Calculated properties

Q: What does PBEsol ΔSCF on r2SCAN+rVV10 geometries give for a surface Y atom (bonded to 5 O, and to O of the adsorbate; 1.5 Å below the adsorbate-free surface's top heavy atom; one of 2 alike) beside reacted acetic acid (split into C2H3O2 (on Y) and H (on O)) on hydroxylated bixbyite Y2O3(111), with 3.1 bridging OH per nm² (coverage 0.52 per nm²) (remark: its lab check passed, but had no case like this; its calibration, in a metal, may not carry over; other products may be lower; less sure for a transition metal in a compound)?
A: The Y 3d5/2 core-level binding energy (CLBE, from the surface's pre-adsorption vacuum level, aligned to one measured peak) is 160.37 eV.